We ran HSE06-D3(BJ)//r2SCAN+rVV10 on the reaction AlH2* + F* + SiH4(g) → AlH3* + SiH3F(g) at a top Al atom (originally bonded to 6 F) on alpha-AlF3 (01-12), 6-fold coordinated site (1.92 nm^2 surface supercell) (remark: not checked against measurements) and found that its reaction energy for uptake of the ligand is 1.05 eV.
When the reaction Fe* + CH3CN(g) → Fe(CH3CN)* at a top Fe atom (originally bonded to 5 Cl) on FeCl2(10-14) surface (1.50 nm^2 surface supercell) is calculated with HSE06-D3(BJ)//r2SCAN+rVV10 (remark: not checked against measurements), the reaction energy for uptake of the ligand is -0.78 eV.
We ran HSE06-D3(BJ)//r2SCAN+rVV10 on the reaction Al(NMe2)2* + F* + Ga(NMe2)3(g) → Al(NMe2)3* + GaF(NMe2)2(g) at a top Al atom (originally bonded to 3 F and 3 O) on fluorinated α-Al2O3(0001) with 10.2 F/nm² (rebuilt surface geometry, in-plane cell area 1.37 nm²) (remark: not checked against measurements; a state may be metastable; the surface has many rebuilt forms, and lower ones may exist) and found that its reaction energy for uptake of the ligand is 0.87 eV.
When the reaction ZrH* + F* + SiH4(g) → ZrH2* + SiH3F(g) at a top Zr atom (originally bonded to 6 F; already out on the surface, 6.4 Å from its lattice site) on fluorinated monoclinic ZrO2(-111), with 18.0 F per nm² (in a rebuilt form of the surface, 1.33 nm² cell) is calculated with rev-vdW-DF2//r2SCAN+rVV10 (remark: not checked against measurements; includes a rearrangement of the surface; the surface has many rebuilt forms, and lower ones may exist; the surface is metastable, as it has a lower form), the reaction energy for uptake of the ligand is 0.62 eV.
We ran RPBE//r2SCAN+rVV10 on the reaction Pd* + NMe3(g) → Pd(NMe3)* at a top Pd atom (originally bonded to 4 Cl) on α-PdCl2(110) surface (1.55 nm^2 surface supercell) (remark: not checked against measurements; a state may be metastable) and found that its reaction energy for uptake of the ligand is 0.06 eV.
We ran ωB97M-V//r2SCAN+rVV10 on the reaction La(HCOO)2* + Cl* + HCOOH(g) → La(HCOO)3* + HCl(g) at a top La atom (originally bonded to 8 Cl) on LaCl3(10-10) (1.96 nm² cell) (remark: not checked against measurements) and found that its reaction energy for uptake of the ligand is -0.07 eV.
We ran RPBE//r2SCAN+rVV10 on the reaction Ni(THF)* + THF(g) → Ni(THF)2* at the added Ni atom (originally bonded to 4 Cl) on NiCl2(10-14) slab with one more NiCl2 unit (1.44 nm^2 surface supercell) (remark: not checked against measurements) and found that its reaction energy for uptake of the ligand is -0.30 eV.
When the reaction Ba* + F* + Si(CH3)3(OCH3)(g) → Ba(OCH3)* + SiF(CH3)3(g) at a top Ba atom (originally bonded to 7 F) on BaF2(111) surface (1.48 nm^2 surface supercell) is calculated with r2SCAN+rVV10 (remark: not checked against measurements), the reaction energy for uptake of the ligand is 0.36 eV.